| Formula | Space group | System | Theory | Remark | Result |
|---|---|---|---|---|---|
| the gas-phase reaction GaH2Me → GaH2 + Me | - | - | a collision-limit estimate on PBE0-D3(BJ) | not checked against measurements | log10 of an upper bound on the high-pressure rate constant in s⁻¹ at 200 °C -16.1; log10 of an upper bound on the high-pressure rate constant in s⁻¹ at 300 °C -10.1; log10 of an upper bound on the high-pressure rate constant in s⁻¹ at 400 °C -6.0 |
| isolated neutral Ar–Zr diatomic system | - | classical trajectories on the repulsive branch of the lowest potential curve found, at the stated c.m. energy | scalar-relativistic PBE0 | not checked against measurements | momentum-transfer cross section at 100 eV 4.25 Å²; momentum-transfer cross section at 300 eV 2.51 Å²; momentum-transfer cross section at 1000 eV 1.24 Å²; momentum-transfer cross section at 3000 eV 0.591 Å² |
| gas-phase ion-pair dissociation e⁻ + IrOBr3 → IrBr3⁺ + O⁻ + e⁻ | - | - | ωB97M-V//ωB97X-D3(BJ) | not checked against measurements; a ground state's spin is unsure | thermochemical threshold Eth(0 K) 11.61 eV |
| polar orthorhombic (Pca21) Hf0.5Zr0.5O2 with Ge on 6.25% of the cation sites | - | (111) film at 0% biaxial strain, one quasi-random Hf15Zr15Ge2O64 cell, uniform polarization reversal with oxygen crossing the cation planes, through Pbcm | GGA-PBEsol | not checked against measurements | transition-state energy for polarization switching, relative to the initial polar state 162.9 meV per formula unit; energy of the switched state referenced to the as-built state, dopants staying on the same sites 0.5 meV per formula unit; Psp (half the switching charge along c) 76.1 μC/cm² |
| amorphous InGaZnO4 | - | Zn atom (bonded to 5 O; 2.80 Å from the defect) at interstitial H (charge -1; as a hydroxyl; nearest metals Ga at 2.6 Å, Zn at 2.6 Å, Zn at 2.8 Å, In at 2.9 Å and In at 3.1 Å) | HSE06 on r2SCAN geometries | such values missed their lab check; a learned potential made the glass; metals trap two of the electrons, and in HSE06 such forms are almost never as stable as charge +1 | QCC C_Q for Zn-67 -22.4 MHz |
| clean (0001) facet of Ru | - | reaction Ru(chd)(CO)3 → C9H7O3Ru* + H* (by C-H scission; Ru(chd)(CO)3 = tricarbonyl(1,3-cyclohexadiene)ruthenium) at a full inhibitor layer of butanethiol (bound by BuSH → C4H9S* + ½ H2; 5.7 per nm²), less one molecule per cell,, supercell area of 1.57 nm² | r2SCAN+rVV10 | an unconfirmed saddle | Bader charge of the reacting C atom at the transition state -0.04 e; Bader charge of the reacting H atom at the transition state -0.16 e |
| amorphous indium zinc oxide (In:Zn = 1:3 in atomic ratio) with interstitial fluorine | - | site occupied as fluoride at defect charge -1, F shared by two Zn cations 1.96 and 2.31 Å away, electron chemical potential at the CBM, ½F2 reference state | DD-PBE0 | a learned potential made the glass; not checked against measurements; one site in one model | energy required to form the defect in charge state -1 -2.77 eV |
| Σ13 (320)[001] symmetric tilt grain boundary in CsCl-type RhAl | - | - | r²SCAN | - | closest Al-Al approach 2.59 Å; closest Al-Rh approach 2.47 Å; closest Rh-Rh approach 2.62 Å |
| the gas-phase dissociation BFI2 → BFI + I | - | - | CCSD(T)//ωB97X-D3(BJ) | not checked against measurements | bond dissociation energy at 0 K 3.32 eV |
| gas-phase dissociation 4-MeOC6H4NH2⁻ (in loosely held pieces) → C7H8NO⁻ (SMILES COc1ccc([NH])cc1) + H | - | parent molecule: 4-methoxyaniline | ωB97M-V//ωB97X-D3(BJ) | not checked against measurements; the ion is at best metastable | energy of dissociation at 0 K 1.80 eV |
| monoclinic zirconia | - | V_O, at the O site with 4 Zr neighbors (average distance 2.21 Å), spin moment 0 μB in the 0 charge state and 1 μB in the -1 charge state | HISS + one-dimensional multiphonon theory with HSE06 coupling | from an extrapolated curve; near or past the s-wave limit, so it only shows fast capture; such values missed their lab check badly, and real capture can be far faster | direct nonradiative multiphonon electron capture cross section at room temperature, initial charge state 0 1e-14 cm² |
| clean (111) facet of Cu | - | reaction [C8H17S]* + Ru(EtCp)2 → EtCp* + [C8H17S]Ru(EtCp) (Ru(EtCp)2 = bis(ethylcyclopentadienyl)ruthenium) at a full inhibitor layer of 1-octanethiol (bound by OctSH → C8H17S* + ½ H2; 6.1 per nm²), less one molecule per cell,, 1.48 nm² slab cell, gas phase at 10 Pa | transition-state theory on r2SCAN+rVV10 | not checked against measurements; a higher saddle may lie on the way; an inhibitor lifts off the surface, over an unknown barrier; from a constrained structure, not a true saddle; includes a rearrangement of the surface; the top may be a constrained point on the way into the layer; with estimated vibrations | log10 of the net rate per site in s⁻¹ at 150 °C, ignoring competing reactions -34.7; log10 of the net rate per site in s⁻¹ at 250 °C, ignoring competing reactions -27.2; log10 of the net rate per site in s⁻¹ at 350 °C, ignoring competing reactions -22.1 |
| gas-phase ion-pair dissociation e⁻ + SiH2F → SiHF⁺ + H⁻ + e⁻ | - | - | PBE0-D3(BJ)//ωB97X-D3(BJ) | not checked against measurements | thermochemical threshold Eth(0 K) 11.29 eV |
| MoOBr3 adsorbed on Mo/N-terminated β-Mo2N(001) | - | - | detailed balance with unit sticking on RPBE//rev-vdW-DF2 | the same calculation in rev-vdW-DF2 missed its lab check on binding energies | log10(k_des/s⁻¹) at 200 °C -17.8; log10(k_des/s⁻¹) at 300 °C -11.3; log10(k_des/s⁻¹) at 400 °C -6.8 |
| zincblende indium arsenide | F-43m | Cl_As, charge +2, defect conc. 1E20 cm-3, w/o free-carrier scattering | PBEsol (partly with r2SCAN force constants) + T-matrix and Boltzmann transport | the same calculation in r2SCAN missed its lab check on dopants that give free carriers; the defect's scattering is probably a little low; the host's gap nearly or wholly closes in this functional | average inverse phonon lifetime due to defects at 0.5 THz 0.35 ns⁻¹; average inverse phonon lifetime due to defects at 1 THz 16 ns⁻¹; average inverse phonon lifetime due to defects at 1.5 THz 54 ns⁻¹; average inverse phonon lifetime due to defects at 2 THz 33 ns⁻¹ |
| In-site-doped InAs (F-43m) with 5.6×10²⁰ Sn atoms per cm³ (3.12% of that sublattice) | - | periodically repeated neutral impurity, at the pure host's r2SCAN+rVV10 lattice constants, SOC not included | TASK on r2SCAN geometries | the same calculation in HSE06 missed its lab check | Burstein–Moss shift ΔEBM (undoped host, rigid bands, same electron concentration) 1.381 eV; optical mass for the same number of electrons added to the frozen bands of the undoped host 0.263 m0; unscreened intraband plasma energy ħω_p of the dopant-free host with the Fermi level rigidly shifted to the same electron density 1.71 eV |
| CaPt5 | P6/mmm | single-crystalline, (11-20) top surface, in-plane current with I ⟂ [0001], specularity parameter p = 0 at all surfaces | r2SCAN + a Boltzmann size-effect model | not checked against measurements; its bulk resistivity comes from a calculation that missed its lab check | ρ_film (5 nm, 295 K) 37.0 micro-ohm cm; ρ_film (10 nm, 295 K) 28.6 micro-ohm cm; ρ_film (20 nm, 295 K) 24.3 micro-ohm cm |
| arsenic triselenide | C2/m | Ni_i, growth conditions chosen to minimise the dopant's formation energy, Ni chemical potential -0.79 eV referenced to the element | r2SCAN+rVV10 with HSE06 band edges | a lower state may be missing; not checked against measurements | energy of formation for net charge +4 with the electron chemical potential at the VBM 0.84 eV; energy of formation for net charge +2 with the electron chemical potential at the VBM 0.46 eV; energy of formation for net charge +1 with the electron chemical potential at the VBM 0.75 eV; energy of formation for net charge 0 with the electron chemical potential at the VBM 1.14 eV; ΔHf (EF = E_VBM + Eg/2) 1.14 eV |
| amorphous-phase Ga2O3 | - | O atom (bonded to 3 Ga at 1.80 to 2.08 Å), non-defective cell, melt-quench realization 1 | r²SCAN | such values missed their lab check; a learned potential made the glass | ¹⁷O quadrupolar coupling constant C_Q -4.03 MHz; ηQ 0.76 |
| nucleophilic cleavage of the Si–Si bond by HO2⁻(aq) (O–O intact) in the silicon model cluster SiH2(SiH3)-SiH3 | - | associative pathway, 3 additional explicit waters, etchant concentration 1 mol/L | LC-ωPBE-D3(BJ)/SMD//B3LYP-D4 | this method missed its lab check; rough, as its top isn't a saddle | overall free-energy barrier ΔG‡ (25 °C, largest climb from the reactants or any earlier minimum) 84.2 kJ mol⁻¹; log10 of the Eyring rate constant per bond (s⁻¹) at 25 °C and 1 M etchant -2.0 |
| tantalum disilicide | P6_222 | Ti_Ta | LAK + defect scattering theory | not checked against measurements | Tr(Δρ0)/(3c) (c → 0) 6.07 μΩ cm per at.% |
| NH2- and H-passivated Si(100)-2×1 with one of each per dimer, lined up on opposite sides of the dimer row | - | reaction N-H* + Zr(NMe2)4 → N-Zr(NMe2)3* + HNMe2 (first ligand exchange), simulation cell of area 1.18 nm² | RPBE//r2SCAN+rVV10 | not checked against measurements | E_ads before reaction (negative = bound) 0.70 eV; reaction energy with reactants and products at infinite separation 0.19 eV; final-state energy with the by-product desorbed, referenced to the isolated reactants (best site found) 0.19 eV; reaction energy from isolated reactants to adsorbed products (before desorption) 0.78 eV; energy required to desorb the gaseous product -0.59 eV |
| N(CH3)3 adsorbed on the Al/Co-terminated CoAl(110) surface | - | - | optB88-vdW//rev-vdW-DF2 | the same calculation in rev-vdW-DF2 missed its lab check on binding energies | Gibbs adsorption energy within the harmonic approximation at 200 °C and 10 Pa 0.26 eV; Gibbs adsorption energy within the harmonic approximation at 300 °C and 10 Pa 0.50 eV; Gibbs adsorption energy within the harmonic approximation at 400 °C and 10 Pa 0.75 eV |
| beta-silicon nitride | P6_3/m | Si_N, minimum-energy configuration at every charge state | r²SCAN | not checked against measurements | relaxation volume for q = +2, EF at the VBM 14.9 Å^3; relaxation volume (charge state +2, electron reservoir at the CBM) 19.5 Å^3 |